Computed values

Within r2SCAN, MgCd$_2$WN$_4$ in I$\bar{4}$2m is found to have a calculated E$_g$ of 1.66 eV. Sr$_2$ZnO$_2$Br$_2$ in C2/m (+1% biaxial strain in the (100) plane) was studied in HSE06, where its calculated smallest valence-to-conduction band gap at the same k-point equals 5.120 eV. Sc$_2$CrAuC in P4/mmm (at 4 GPa) was studied in HSE12s, where its calculated E$_g$ equals 0.00 eV. Within vdW-DF2, Al$_2$B$_3$N$_5$ in R3m is found to have an average volume per atom of 8.2 Å³ per atom. CaZn2Si in R-3m was studied in PBEsol, where its compression modulus equals 55 GPa. SrZrSeO6 in P312 was studied in GW (G₀W₀@PBEsol), where its calculated E$_g$ equals 4.08 eV. Nb$_3$SeTe$_8$ in C2/m (+1.12% shear strain between [100] and [010]) was studied in optB88-vdW, where its mean density of states in a window of roughly ±0.4 eV centred on E$_F$ equals 0.750 states/eV per atom, its energy difference ΔE with respect to the unstrained lattice equals 0.100 meV atom⁻¹ and its shear component of the stress tensor equals 0.097 GPa. Within WC, Ti3Sn in Pm-3m (+1.6% biaxial strain in the (001) plane) is found to have a mean density of states in a window of roughly ±0.2 eV centred on E$_F$ of 1.437 states/eV per atom, a mean Fermi velocity ⟨v$_F$⟩ of 1.998 10⁵ m/s, an energy difference ΔE with respect to the unstrained lattice of 0.633 meV atom⁻¹ and a mean biaxial stress (tension positive) of 0.466 GPa.